Computed values

[r2SCAN+U] trigonal potassium iron tantalum oxide (K3FeTa2O9) (P-3m1, no. 164): sizes of spin moments (with spin-orbit coupling, Fe) = 4.04 μB, net spin moment (with spin-orbit coupling) = 6.99 μB per formula unit
[r2SCAN+U+rVV10] triclinic Ni(NH2SO3)2·4H2O (P-1, no. 2): effective density of valence states at 300 K = 7.2e+20 per cm³, distance to the next valence band of its spin = 0.39 eV, distance to the valence top of the other spin = 0.62 eV
[r2SCAN+rVV10] monoclinic francium cadmium sulfide (Fr2Cd2S3) (C2/m, no. 12): electron density of states mass = 0.24 m_e, effective density of conduction states at 300 K = 3e+18 per cm³, distance to the next conduction band = 1.51 eV, hole mass = 1.7 m_e, hole density of states mass = 3.2 m_e, effective density of valence states at 300 K = 1.4e+20 per cm³
[r2SCAN] PrCrB4 (Pbam): elastic constant (C11) = 454 GPa, elastic constant (C12) = 44.3 GPa, elastic constant (C13) = 84.8 GPa, elastic constant (C22) = 450 GPa, elastic constant (C23) = 90.5 GPa, elastic constant (C33) = 349 GPa
[r2SCAN] ZrRh4Zn2In (P4/mmm): absorption of a small sphere in water (400 to 700 nm) = 12 μm²/μm³, absorption of a small sphere in water (700 to 1350 nm) = 4.6 μm²/μm³
[r2SCAN] orthorhombic V2Ru5Ir intermetallic (Amm2, no. 38): mean Bader charge (V) = 1.20 e, mean Bader charge (Ru) = -0.31 e, mean Bader charge (Ir) = -0.84 e
[r2SCAN] Ti3Ir2Pt (Cmmm): resistivity times mean free path along worst axis = 10.0 ×10⁻¹⁶ Ω m²
[r2SCAN] monoclinic Th6AsP2S3 (C2/m, no. 12): plasma frequency = 4.80 eV, rms Fermi velocity = 6.21 ×10⁵ m/s, resistivity times mean free path = 14.2 ×10⁻¹⁶ Ω m², lowest plasma frequency = 4.50 eV, highest plasma frequency = 4.98 eV, resistivity times mean free path along best axis = 13.5 ×10⁻¹⁶ Ω m²
[r2SCAN] trigonal lanthanum scandium platinum germanide (LaScPt2Ge2) (P-3m1, no. 164): calculated band gap = 0.00 eV
[r2SCAN+rVV10] Cm2CCl2 (P-3m1): volume = 23.0 Å³ per atom
[r2SCAN] tetragonal strontium palladium arsenide (SrPd2As2) (P4/nmm, no. 129): states at the Fermi level per eV per atom of its element (Sr 4d) = 0.34, states at the Fermi level per eV per atom of its element (Pd 4d) = 0.38, states at the Fermi level per eV per atom of its element (As 4s) = 0.047, states at the Fermi level per eV per atom of its element (As 4p) = 0.53
[r2SCAN] tetragonal RhZn2Al intermetallic (I4/mmm, no. 139): states at the Fermi level per eV per atom of its element (Rh 4d) = 0.31, states at the Fermi level per eV per atom of its element (Zn 3d) = 0.007, states at the Fermi level per eV per atom of its element (Al 3p) = 0.27
[r2SCAN] SrNiO3 (Pm-3m): Curie temperature = 683 K, mean field temperature = 933 K, Curie Weiss temperature = 933 K, magnon bandwidth = 1300 meV
[r2SCAN] orthorhombic yttrium nickel germanide (Y4Ni3Ge12) (Pmm2, no. 25): nearest neighbours (Ni–Ge) = 2.27 Å, nearest neighbours (Ge–Ge) = 2.46 Å, nearest neighbours (Y–Ge) = 3.01 Å
[r2SCAN+SOC] Hf2Co2Ir2GaAl (P-4m2): magnetic anisotropy constant = -4.03 MJ/m³, magnetic anisotropy energy = -1.5 meV per magnetic atom
[r2SCAN] triclinic silver ruthenium oxide (AgRuO4) (P-1, no. 2): energy of formation = -0.63 eV per atom